Calculated properties

Within r²SCAN, La₃AgSnS₇ (space group No. 173) is found to have a ⟨V$_{Bader}$⟩(Ag) of 18.4 Å^3, a ⟨V$_{Bader}$⟩(La) of 21.0 Å^3, a ⟨V$_{Bader}$⟩(Sn) of 16.6 Å^3 and a ⟨V$_{Bader}$⟩(S) of 27.2 Å^3. Sc$_{2}$TiNi$_{4}$Si$_{4}$ (space group Immm) was studied in r²SCAN, where its ⟨V$_{Bader}$⟩(Sc) equals 9.9 Å^3, its ⟨V$_{Bader}$⟩(Ti) equals 11.1 Å^3, its ⟨V$_{Bader}$⟩(Ni) equals 13.4 Å^3 and its ⟨V$_{Bader}$⟩(Si) equals 16.4 Å^3. Sr$_{3}$ZnAs$_{3}$ (space group Cmce) was studied in r2SCAN+rVV10, where its ⟨V$_{Bader}$⟩(Sr) equals 20.4 Å^3, its ⟨V$_{Bader}$⟩(Zn) equals 14.5 Å^3 and its ⟨V$_{Bader}$⟩(As) equals 40.2 Å^3. Within r²SCAN, BaMg$_{3}$Si$_{2}$ (space group C2/m) is found to have a ⟨V$_{Bader}$⟩(Ba) of 28.3 Å^3, a ⟨V$_{Bader}$⟩(Mg) of 8.3 Å^3 and a ⟨V$_{Bader}$⟩(Si) of 45.7 Å^3. Mg2VAu8 (space group C2/m) was studied in r²SCAN, where its ⟨V$_{Bader}$⟩(Mg) equals 5.5 Å^3, its ⟨V$_{Bader}$⟩(V) equals 10.9 Å^3 and its ⟨V$_{Bader}$⟩(Au) equals 20.9 Å^3. (H$_{3}$O)$_{2}$GeF$_{6}$·2H$_{2}$O (space group P2$_{1}$/c) was studied in r2SCAN+rVV10, where its ⟨V$_{Bader}$⟩(Ge) equals 5.4 Å^3, its ⟨V$_{Bader}$⟩(O) equals 18.9 Å^3, its ⟨V$_{Bader}$⟩(H) equals 1.5 Å^3 and its ⟨V$_{Bader}$⟩(F) equals 14.7 Å^3. Within r²SCAN, Fr$_{3}$AlH$_{6}$ (space group Fm$\bar{3}$m) is found to have a ⟨V$_{Bader}$⟩(Fr) of 40.3 Å^3, a ⟨V$_{Bader}$⟩(Al) of 4.8 Å^3 and a ⟨V$_{Bader}$⟩(H) of 13.4 Å^3. Within r2SCAN+U, Na$_{4}$FeO$_{4}$ (space group P$\bar{1}$) is found to have a ⟨V$_{Bader}$⟩(Na) of 8.7 Å^3, a ⟨V$_{Bader}$⟩(Fe) of 9.6 Å^3 and a ⟨V$_{Bader}$⟩(O) of 18.6 Å^3. BaCuScTe$_{2}$S (space group Cmcm) was studied in r2SCAN+rVV10, where its ⟨V$_{Bader}$⟩(Ba) equals 26.4 Å^3, its ⟨V$_{Bader}$⟩(Cu) equals 14.2 Å^3, its ⟨V$_{Bader}$⟩(Sc) equals 11.4 Å^3, its ⟨V$_{Bader}$⟩(Te) equals 38.8 Å^3 and its ⟨V$_{Bader}$⟩(S) equals 26.3 Å^3. Within r²SCAN, Y3MgPd12 (space group P4/mmm) is found to have a ⟨V$_{Bader}$⟩(Y) of 13.1 Å^3, a ⟨V$_{Bader}$⟩(Mg) of 5.5 Å^3 and a ⟨V$_{Bader}$⟩(Pd) of 18.5 Å^3. ScRuAl$_{2}$ (space group P2$_{1}$/m) was studied in r²SCAN, where its ⟨V$_{Bader}$⟩(Sc) equals 11.4 Å^3, its ⟨V$_{Bader}$⟩(Ru) equals 31.9 Å^3 and its ⟨V$_{Bader}$⟩(Al) equals 11.8 Å^3. Within r²SCAN, IrPd3Sn4 (space group Pm) is found to have a ⟨V$_{Bader}$⟩(Ir) of 21.8 Å^3, a ⟨V$_{Bader}$⟩(Pd) of 19.1 Å^3 and a ⟨V$_{Bader}$⟩(Sn) of 18.7 Å^3. Within r²SCAN, Zr$_{5}$Sb (space group Cmmm) is found to have a ⟨V$_{Bader}$⟩(Zr) of 20.9 Å^3 and a ⟨V$_{Bader}$⟩(Sb) of 31.5 Å^3. Within r2SCAN+rVV10, K$_{2}$HgSnSe$_{4}$ (space group I$\bar{4}$2m) is found to have a ⟨V$_{Bader}$⟩(K) of 20.4 Å^3, a ⟨V$_{Bader}$⟩(Hg) of 25.0 Å^3, a ⟨V$_{Bader}$⟩(Sn) of 19.9 Å^3 and a ⟨V$_{Bader}$⟩(Se) of 34.6 Å^3. Within r²SCAN, Cu$_{5}$AuGa$_{2}$ (space group I4/mmm) is found to have a ⟨V$_{Bader}$⟩(Cu) of 12.1 Å^3, a ⟨V$_{Bader}$⟩(Au) of 18.1 Å^3 and a ⟨V$_{Bader}$⟩(Ga) of 13.0 Å^3. Within r2SCAN+rVV10, Sr2PdCuSb2 (space group P-6m2) is found to have a ⟨V$_{Bader}$⟩(Sr) of 19.9 Å^3, a ⟨V$_{Bader}$⟩(Pd) of 26.3 Å^3, a ⟨V$_{Bader}$⟩(Cu) of 20.7 Å^3 and a ⟨V$_{Bader}$⟩(Sb) of 35.8 Å^3.